DFT-r2SCAN predicts that FeGa2Al in Cmcm has a magnetic moment of 0.25 μB/atom.
DFT-r2SCAN predicts that Li₂SrCr₂Se₅ in P2/c has a ΔE_f of -1.32 eV/atom.
DFT-r2SCAN predicts that MgAu in P4₂/mmc has a shear elastic modulus of 36 GPa and a Young's modulus E of 95 GPa.
DFT-r2SCAN predicts that SrV₃NSe₄ in P1̄ has a density ρ of 4.74 g/cm³, an energy relative to the most stable decomposition products of 83 meV per atom and an E_coh of 4.72 eV/atom.
DFT-r2SCAN predicts that the Mn₂MoF₇(100) surface in C2 has a surface energy σ of 0.47 J/m^2.
As measured, ZnO (wurtzite, P63mc) has a band gap of 3.37 eV. DFT-HSE06 predicts that ZnO in P6₃/mmc has a calculated band-gap energy of 2.48 eV.
r²SCAN+rVV10 predicts that LaBiHfO₅ in P4̄ (non-spin-polarized) has a volume of 14.8 Å^3/atom.
DFT-r2SCAN gives NaMoRe₂O₆ in P1̄ a ΔE_f of -1.79 eV/atom.